Computed values

tetragonal Nb4GaSi (#124); r2SCAN meta-GGA; partial DOS of Nb 4d states at E_F per eV and Nb atom: 0.85; partial DOS of Ga 4s states at E_F per eV and Ga atom: 0.013; partial DOS of Ga 4p states at E_F per eV and Ga atom: 0.092; partial DOS of Si 3p states at E_F per eV and Si atom: 0.073